Calculated properties

Au2 Cu1 (P-62m), N_i⁰ center, 27 atoms/cell; HSE06 hybrid DFT; density of states within about 0.4 eV of the Fermi level 0.240 states/eV per atom
La5 Mg6 Sr1, (001) surface slab, roughly 8 Å in thickness, corresponding to a {110} face of the cubic parent; MVS (remark: doubtful); density of states within about 0.2 eV of the Fermi level 1.132 states/eV per atom
Ba2 Ca1 O6 Ta1 (C2/m); HISS; computed band gap 0.00 eV
TiCoNi2Si2 (P21/m), (001) surface, 13.9 Å film; HISS; computed band gap 0.00 eV